First-principles data

* monoclinic Co₄GeP₃ (P2₁/m), (100) facet: DFT (r2SCAN) (remark: on (100), next to Co and Ge) r2SCAN dissociative adsorption energy of H₂ (adjacent fragments) -0.68 eV
* tetragonal BiPt₃Mg₂ (P4/nmm), (001) facet: DFT (r2SCAN) (remark: on (001), S nearest to Bi, H to Pt) H₂S dissociation barrier starting from the gas-phase molecule at the r2SCAN level 0.78 eV, kinetic barrier to dissociation of surface-bound H₂S with the r2SCAN meta-GGA 0.89 eV, r2SCAN saddle-point energy for H₂S dissociation 0.78 eV
* hexagonal Ni₁₂Mg₂P₇ (P-6): DFT (r2SCAN) atomic volume 11.8 A^3/atom
* tetragonal Mg₅Rb₅CsBr₂Cl₁₄ (I4mm), spin-restricted: r2SCAN+rVV10 crystal density 3.12 g cm⁻³, cohesive energy E_c 3.54 eV/atom
* hexagonal Sn₂ZnCo₃ (P6/mmm), elements: metals: DFT (r2SCAN) minimum swap energy ΔE_swap over pairs of unlike atoms -0.38 eV
* triclinic Al₃Be₁₂Mg₁₂Si₂₂P₄₇ (P1), spin-restricted: LAK formation energy -0.42 eV/atom
* Mg4Cd4O(O2)F12 (R3m), (10-11) surface: r2SCAN+rVV10 (remark: perhaps lowered by a distortion) surface energy 1.01 J m-2
* orthorhombic SnNi₂Nd₂ (Immm), (031) facet, spin-restricted: DFT (r2SCAN) surface energy 1.13 J m-2
* orthorhombic Sr₃NTe (Cmcm): DFT (r2SCAN) crystal density 4.40 g cm⁻³, energy relative to the most stable decomposition products 97 meV per atom, cohesive energy E_c 3.62 eV/atom, density of states at the Fermi energy 0.21 per eV per atom
* cubic W₂Cs₆O₉ (Fm-3m): DFT (r2SCAN) atomic volume 26.9 A^3/atom
* monoclinic Ga₁₆Zn₅Si₃As₂₄ (P2): DFT (r2SCAN) atomic volume 22.4 A^3/atom
* tetragonal DyLaGe (I4/mmm): DFT (r2SCAN) crystal density 7.30 g cm⁻³, energy relative to the most stable decomposition products 21 meV per atom, density of states at the Fermi energy 0.68 per eV per atom
* Ni11Pt20Cu4Au4Zn3 (C2/m): DFT (r2SCAN) (remark: the magnetic order is undecided) net magnetization 0.38 μB per atom
* monoclinic Na₆Si₂H₅S₄F (C2): hybrid DFT (HSE06) formation energy -0.91 eV/atom
* trigonal Pt₅Ni₃ (P-3m1): DFT (r2SCAN) modulus of rigidity 86 GPa, modulus of elasticity 230 GPa
* A15 iron, double counting: fixed, kelvin: 600: r2SCAN+DMFT at 600 K with a fixed double counting, paramagnetic DMFT bandgap E_g in the PM phase 0.0 eV, maximum persistent local magnetic moment along one axis in the paramagnetic state (DMFT) 1.63 μB, largest instantaneous local magnetic moment along one axis from DMFT 2.31 μB [expt.: Fe (phase not stated): band gap = 0 eV (a metal, no gap)]
* monoclinic MgLiCs₁₃Ge₁₆ (P2₁/c), (111) facet: DFT (r2SCAN) surface energy 0.24 J m-2
* hexagonal NiPaAs (P-6m2): DFT (r2SCAN) net magnetization 0.00 μB per atom
* ilmenite-type zinc metasilicate (R-3), interstitial Na: the study of a defect (r2SCAN, against HSE06's band edges, with one trapped carrier's self-interaction removed) defect formation enthalpy at mid-gap E_F under the growth conditions most favourable to the defect 1.85 eV, Na_i formation energy (E_F at midgap, elemental Na reference) 0.27 eV
* orthorhombic La₂Ba₂GeSe₃ (Pmma): r2SCAN+rVV10 modulus of rigidity 30 GPa, modulus of elasticity 75 GPa
* rhombohedral LaLuB₂O₆ (R-3): DFT (r2SCAN) crystal density 5.71 g cm⁻³, energy relative to the most stable decomposition products 30 meV per atom, cohesive energy E_c 7.08 eV/atom
* orthorhombic Al₄Zn₂Co (Cmcm): DFT (r2SCAN) formation energy -0.20 eV/atom
* monoclinic Mo₃CuCsO₁₀ (P2₁/m): r2SCAN+U atomic volume 14.7 A^3/atom
* SiS2 (P21/c): r2SCAN+D4 interlayer slip barrier per unit area 1.75 meV/Å², interlayer sliding barrier (at the harder gap if there are two) 1.75 meV/Å²
* orthorhombic Ga₃Cu₂Hf₂ (Cmcm), (112) facet: DFT (r2SCAN) surface energy 1.62 J m-2
* orthorhombic cobalt diselenide: r2SCAN+rVV10 maximum on-site magnetic moment 1.11 μB, saturation magnetization 0.23 T, absolute value of the spin polarization at E_F 100 %, lowest energy among non-FM spin configurations, referenced to FM 70 meV per magnetic atom
* rhombohedral Y₃BiC₆N₁₂ (R3): DFT (r2SCAN) formation energy -0.64 eV/atom
* BeCrO4 (P3121): hybrid DFT (HSE06) computed smallest direct band-gap energy E_g,dir 3.96 eV
* cubic Gd₃Sb₅O₁₂ (I-43m): DFT (r2SCAN) formation energy -2.37 eV/atom
* MoFe6As4 (I4mm): DFT (r2SCAN) modulus of rigidity 37 GPa, modulus of elasticity 94 GPa
* monoclinic Al₆Be₈Mg₃Ge₂N₁₆ (C2/m): hybrid DFT (HSE06) smallest HSE06 direct gap between the first and second conduction bands near the band edge (up to 5 eV) 0.42 eV
* orthorhombic Sn₂PtSe₂ (Pca2₁): r2SCAN+rVV10 crystal density 7.85 g cm⁻³, energy relative to the most stable decomposition products 62 meV per atom, cohesive energy E_c 4.21 eV/atom